hexagonal InP in P6_3mc, #186, wurtzite phase, under uniaxial tensile stress in the [2-1-10] direction by r2SCAN → distance between the In-P neighbours that the load stretches most (at 27.5% tensile strain) 2.827 Å, distance between the In-P neighbours that the load stretches most (at 28.1% tensile strain) 2.822 Å